{"formula": "Hf4YN5", "sg": "I4/m, #87", "xc": "r2SCAN", "K0 [GPa]": 257}
{"formula": "HfTiIr", "sg": "I4mm", "xc": "r2SCAN", "K0 [GPa]": 181}
{"formula": "Ag2CaGe2", "sg": "I4/mmm, #139", "xc": "r2SCAN", "K0 [GPa]": 74}
{"formula": "Zr4ScN5", "sg": "C2/m, #12", "xc": "r2SCAN", "K0 [GPa]": 253}
{"formula": "SnPb2SrTe4", "sg": "P4/mmm, #123", "xc": "r2SCAN+rVV10", "K0 [GPa]": 42}
{"formula": "rubidium tetraselenotungstate (Rb2WSe4)", "sg": "Pnma, #62", "xc": "r2SCAN+rVV10", "K0 [GPa]": 18}
{"formula": "GaV2TiC2", "sg": "P6_3/mmc, #194", "xc": "r2SCAN", "K0 [GPa]": 204}
{"formula": "NiZnGa", "sg": "P63/mmc", "xc": "r2SCAN", "K0 [GPa]": 142}
{"formula": "Zn3Al2Te6", "sg": "R3", "xc": "r2SCAN+rVV10", "K0 [GPa]": 39}
{"formula": "RhZrMg", "sg": "P4/nmm, #129", "xc": "r2SCAN", "K0 [GPa]": 91}
{"formula": "ZnMg2Se2S", "sg": "Cmc2_1, #36", "xc": "r2SCAN+rVV10", "K0 [GPa]": 59}
{"formula": "KTbZnTe3", "sg": "Cmcm", "xc": "r2SCAN+rVV10", "K0 [GPa]": 24}
{"formula": "AlFe2VB4", "sg": "Pmmm, #47", "xc": "r2SCAN", "K0 [GPa]": 242}
{"formula": "zinc monoarsenide (ZnAs)", "sg": "Pbca, #61", "xc": "r2SCAN", "K0 [GPa]": 73}
{"formula": "NiFe3P4", "sg": "Pm, #6", "xc": "r2SCAN", "K0 [GPa]": 163}
{"formula": "Ni2FeB", "sg": "Pnma, #62", "xc": "r2SCAN", "K0 [GPa]": 225}
{"formula": "HgAgTeCl", "sg": "Pbam, #55", "xc": "r2SCAN+rVV10", "K0 [GPa]": 25}
{"formula": "V2Sc4O9", "sg": "P-3c1, #165", "xc": "r2SCAN", "K0 [GPa]": 196}
{"formula": "Li5ReO5", "sg": "C2/m", "xc": "r2SCAN", "K0 [GPa]": 112}
{"formula": "SnCdCu2Te3S", "sg": "Cm, #8", "xc": "r2SCAN+rVV10", "K0 [GPa]": 56}
{"formula": "Cu3BaO4", "sg": "Cmmm, #65", "xc": "r2SCAN+U", "K0 [GPa]": 88}
{"formula": "RuLiO3", "sg": "R3c, #161", "xc": "r2SCAN", "K0 [GPa]": 160}
{"formula": "Ag2PrSi2", "sg": "I4/mmm, #139", "xc": "r2SCAN", "K0 [GPa]": 101}
{"formula": "CuZr4O2", "sg": "Cmcm, #63", "xc": "PBEsol", "K0 [GPa]": 177}
{"formula": "Sc2Ni3Be", "sg": "R-3m", "xc": "r2SCAN", "K0 [GPa]": 139}
{"formula": "cobalt sulfate (CoSO4)", "sg": "Cmcm, #63", "xc": "r2SCAN", "K0 [GPa]": 82}
{"formula": "ScPtIn", "sg": "P-62m", "xc": "r2SCAN", "K0 [GPa]": 122}
{"formula": "Zr2Ag", "sg": "I4/mmm", "xc": "r2SCAN", "K0 [GPa]": 107}
{"formula": "Al4InCuS8", "sg": "F-43m, #216", "xc": "r2SCAN", "K0 [GPa]": 92}
{"formula": "Co2Tb2Ge", "sg": "Cmmm, #65", "xc": "r2SCAN", "K0 [GPa]": 88}
{"formula": "Sr3DyRhO6", "sg": "R-3c", "xc": "r2SCAN+rVV10", "K0 [GPa]": 123}
{"formula": "In3Yb", "sg": "Pm-3m, #221", "xc": "r2SCAN", "K0 [GPa]": 52}